Calculated properties

| crystal | system | theory | remark | result |
|---|---|---|---|---|
| SiO2(101) (α-cristobalite, OSiMe3: 2.4 nm⁻², OH: 2.4 nm⁻²) | F atom (in CHF2; bonded to C; one of 2 alike) of reacted CF2 (turned into CHF2 (with H from the slab, on C)), adsorbed at an areal density of 0.61/nm² | HSE06 ΔSCF on r2SCAN+rVV10 geometries | not checked against measurements; one of several forms of this termination; other products may be lower | core-level F 1s binding-energy shift (relative to F bonded to C in gaseous CF2) -3.31 eV |
| Ru(0001)-p(2×2)-O (θ = 1/4, hcp sites) | F atom (bonded to Ru of the surface; one of 2 alike) of reacted SF6 (split into F3S (with no bond to the surface) and 3 × F (on Ru)), adsorbed at an areal density of 0.99/nm² | RPBE ΔSCF on r2SCAN+rVV10 geometries | not checked against measurements; other products may be lower | core-level F 1s binding-energy shift (relative to F bonded to S in gaseous SF6, after adding the adsorbate-free surface's work function) -6.56 eV |
| RuAl(110) (clean surface) | F atom (bonded to Ta; F-Ta 1.87 Å) of intact adsorbed TaF5, adsorbed at an areal density of 1.00/nm² | RPBE ΔSCF on r2SCAN+rVV10 geometries | not checked against measurements | core-level F 1s binding-energy shift (relative to F bonded to Ta in gaseous TaF5, 1.84 Å from its heavy neighbour, after adding the adsorbate-free surface's work function) -3.93 eV |
| adsorbate-free Ir(111) | F atom (bonded to Ir of the surface) of the adsorbed product of the step MoF6 → MoF5* + F*, adsorbed at an areal density of 0.98/nm² | PBEsol ΔSCF on r2SCAN+rVV10 geometries | not checked against measurements; the product may have lower forms | core-level F 1s binding-energy shift (relative to F bonded to Mo in gaseous MoF6, after adding the adsorbate-free surface's work function) -5.54 eV |